First-principles data

When WIr2Co (Ama2) is calculated with MACE-MPA-0 (machine-learned potential), the Debye temperature from elastic constants is 433.0 K.

When Mg2SnS4 (I-42m, tetragonal) is calculated with BLYP+D3(BJ), the Debye temperature from elastic constants is 262.2 K.

When ordered Sr1.5Ca1.5Zn (P2/m, monoclinic) is calculated with PET-OMat-S (machine-learned potential), the Debye temperature from elastic constants is 198.5 K.

When TaIr (Pnma, orthorhombic) is calculated with PBEsol, the Debye temperature from elastic constants is 297.0 K.